Crystal	Space group	Case	Functional	Remark	Result
bixbyite In2O3	Ia-3	N on O's site next to Zr on In's site, in its lowest form at each charge	DFT-HSE06	not checked against measurements	formation energy relative to the unstrained crystal at -1.5% hydrostatic volume strain, defect charge 0 17 meV; formation energy relative to the unstrained crystal at +1.5% hydrostatic volume strain, defect charge 0 -15 meV; ΔEf at -2% biaxial strain in the (001) plane, lowest-energy defect orientation, q = 0 6 meV; ΔEf at +2% biaxial strain in the (001) plane, lowest-energy defect orientation, q = 0 -44 meV; formation enthalpy change of the defect in charge state 0 with uniaxial loading along [110] to -1% strain, preferred orientation -1 meV; formation enthalpy change of the defect in charge state 0 with uniaxial loading along [110] to +1% strain, preferred orientation -14 meV
β-gallia	C2/m	pair made of Ca replacing Ga and Ti replacing Ga (Ca_Ga–Ti_Ga), charge +1, spin 1/2, on the Ga site with 6 O at a mean 2.00 Å and the Ga site with 6 O at a mean 2.00 Å, about C1 symmetry, nucleus: Ti with 6 O at 1.81 to 2.11 Å, part of the defect, 5.12 Å from the atom with the most spin	DD-PBE0 on HSE06 geometries	transition-metal guests' couplings missed their lab check	⁴⁷Ti Fermi contact term a_iso 0.01 MHz; A_dip(⁴⁷Ti) (A∥ = A_iso + 2A_dip) -0.03 MHz
baddeleyite-type hafnium dioxide	-	pair made of Ti replacing Hf and a N interstitial defect (Ti_Hf–N_i), charge +2, C1 symmetry, local vibrational mode: the highest of 2	PBEsol at r2SCAN's lattice	its lab check passed, but had no case like this	harmonic wavenumber 1080 1/cm
CH3CCH3* → CH3CCH2* + H* on the Al-terminated Ni2Al3(10-11) surface	-	-	harmonic transition-state theory on optB88-vdW//rev-vdW-DF2	the same calculation in rev-vdW-DF2 missed its lab check on barriers	log10 kf(200 °C) in s⁻¹ 3.2; log10 kf(300 °C) in s⁻¹ 5.0; log10 kf(400 °C) in s⁻¹ 6.2; log10 of the reverse rate constant in s⁻¹ at 300 °C, per site at unit coverages 4.1
cubic AlGa3P4	P-43m	Zr replacing Al (Zr_Al), atomically ordered alloy	DFT-HSE06	-	d_min(Zr–P), q = 0 2.51 Å; displacement of Zr from the lattice site in charge state 0 0.02 Å; d_min(Zr–P), q = -1 2.51 Å; displacement of Zr from the lattice site in charge state -1 0.02 Å
(1-102)-oriented α-Al2O3 with 0.8 HBr/nm² adsorbed on a previously adsorbate-free surface	-	1.22 nm² supercell	r2SCAN+rVV10	-	highest occupied state of the slab's upper half relative to the vacuum level -6.98 eV; local LUMO energy in the slab's upper half (vacuum level as zero) -2.10 eV
ZnS	F-43m	S on Zn's site at the S core of the 30° Shockley partial, Burgers vector 1/6⟨112⟩, line along ⟨110⟩, glide plane (111), core structure: glide set, unreconstructed, one defect per 15.2 Å of line	DFT-r2SCAN	-	shortest interatomic distance from S in the bulk crystal (charge state 0) 2.34 Å; q_Löwdin(S), bulk, defect charge 0 0.07 e; relaxation volume in the bulk, charge state 0 9.3 Å^3
gallium(III) phosphide	-	pair made of Si replacing Ga and a Ga-site vacancy (Si_Ga–V_Ga), charge 0, spin 1, about Cs symmetry, nucleus: P with 4 Ga at 2.36 to 2.38 Å, 3.85 Å from the atom with the most spin, mean of 2 alike	DFT-HSE06	the isotropic part lacks core polarization	isotropic ³¹P hyperfine coupling constant 17.7 MHz; ³¹P dipolar HFC A_dip (A∥ = A_iso + 2A_dip) 8.71 MHz